DFT results

Formula & Space group & Case & Functional & Remark & B0 [GPa] \\
\hline
Ba2TiMnO6 & Fm-3m & - & SevenNet-0 (machine-learned potential) & not the ground state & 119 \\
Sn2ScNaO6 & C2/m & - & MACE-MPA-0 (machine-learned potential) & - & 58 \\
TaBiBa2S6 & Fm-3m & under an applied pressure of 4 GPa & PBEsol & - & 86 \\
HgCd2S2Se & P3m1 & - & PET-MAD-S 1.6 (machine-learned potential) & - & 54 \\